First-principles data

dinickel trioxide (Ni<sub>2</sub>O<sub>3</sub>) (R-3c, No. 167)
functional: r²SCAN
theoretical band gap: 0.0 eV

Ba2BiGaO6 (Fm-3m), (311) surface
functional: r²SCAN
surface energy: 0.9 J/m2